Calculated properties

Randomly placed Ta atoms on Ti sites in TiSi2 (Fddd) (11.9 per 100 lattice sites, or 36% of the Ti sites, atoms at rest, averaged over directions) was studied in r2SCAN + Kubo-Greenwood on PBEsol geometries (remark: the extrapolation to zero broadening is over 20% unsure), where its ρ$_0$ equals 13.4 micro-ohm cm and its specific residual resistivity of the defects ρ$_0$/c equals 1.1 μΩ cm per % of sites.

Within PBEsol + Kubo-Greenwood, randomly distributed In_Al substitutional defects in scandium trialuminide (Al$_3$Sc) (Pm$\bar{3}$m) (25.0 defects per 100 lattice sites, i.e. 33% of the Al sublattice, static lattice, directionally averaged) (remark: over 15% unsure, as the sampled cells differ) is found to have a ρ$_0$ of 12.8 micro-ohm cm and a specific residual resistivity of the defects ρ$_0$/c of 0.51 μΩ cm per % of sites.

Within r2SCAN + Kubo-Greenwood on PBEsol geometries, amorphous Ti72B18N10 (melt-quenched, atoms at rest) (remark: this method missed its lab check on glasses; a learned potential made the glass) is found to have a zero-temperature resistivity of 194 micro-ohm cm.

Within LDA + Kubo-Greenwood on PBEsol geometries, randomly distributed Cu_Co substitutional defects in cobalt disilicide (CoSi$_2$) (Fm$\bar{3}$m) (2.9 defects per 100 lattice sites, i.e. 9% of the Co sublattice, static lattice, directionally averaged) (remark: the extrapolation to zero broadening is over 20% unsure) is found to have a ρ$_0$ of 4.8 micro-ohm cm and a specific residual resistivity of the defects ρ$_0$/c of 1.7 μΩ cm per % of sites.